At the optPBE-vdW level, the (100) face of Ta2CoSi2 (C2/m, monoclinic) (16.8 Å thick layer) (remark: doubtful: it includes the strain energy of another functional's geometry) shows a surface energy γ of 2.47 J m⁻².

At the DFT (PBEsol) level, the (010) face of Ca2Mn2P2N (C2/m, monoclinic) (3.7 Å thick layer) shows a surface energy γ of 1.63 J m⁻².

According to HSE12s, the (10-10) surface of TiMoSi (P-62m) (5.9 Å film) (remark: doubtful: it includes the strain energy of another functional's geometry) has a surface energy γ of 2.66 J m⁻².

According to r²SCAN+SOC, the (111) face of Ba6Sr2Pd (Fm-3m, cubic) (7.2 Å thick layer) has a surface energy γ of 0.27 J m⁻².